Calculated properties

- WSTe in P-6m2, neutral sulfur on the tellurium site, under -1.2% of biaxial strain in the (0001) plane, 24-atom cell, from the pure elements: PBE+D3(BJ) (remark: doubtful) formation enthalpy -1.69 eV
- NbWMoSi6 in I4mm, neutral molybdenum on the tungsten site, 36-atom cell, from the pure elements: PET-OMAD-S (machine-learned potential) formation enthalpy -0.47 eV